Calculated properties

DFT (PBEsol) predicts that Pr2Ru2Al2C [C2/m] has a mean distance between the praseodymium site and the 2 closest atoms of 2.703 angstrom.